compound & symmetry & method & remark & result \\
\hline
W3S2Se4 & P3m1 & LDA & doubtful & hole effective mass m$_h$* harmonically averaged over directions 0.939 mₑ \\
Sc2In3YSb6 & P3m1 & MACE-MPA-0 (machine-learned potential) & - & C$_{44}$ 25.59 GPa; polycrystalline Poisson's ratio ν (Hill average) 0.323; polycrystalline P-wave velocity 3.548 km s⁻¹; v$_t$ (polycrystal) 1.813 km s⁻¹; Debye temperature from elastic wave velocities 199.2 K \\